According to r2SCAN meta-GGA, Sr2CaPd7Pt2 (R-3m) has a field gradient Vzz (Pt) of -4.81 ×10²¹ V/m² and a field gradient's asymmetry (Pt) of 0.00.
According to r2SCAN meta-GGA, P on the Ge site paired with H in an interstitial position in alpha-quartz GeO2 (P3121, no. 152) (remark: the host may rearrange around P_Ge–H_i(0)) has a metastable transition level above valence band (+1/0) of 2.62 eV.
At the r2SCAN meta-GGA level, TaN on a H-terminated diamond(110) substrate shows an interface energy of -0.17 J/m².
According to r²SCAN+U, Cr(SO4)F (C2/c) has a rms displacement along one axis at 0 K (Cr) of 0.037 Å, a rms displacement along one axis at 0 K (S) of 0.039 Å, a rms displacement along one axis at 0 K (O) of 0.060 Å and a rms displacement along one axis at 0 K (F) of 0.060 Å.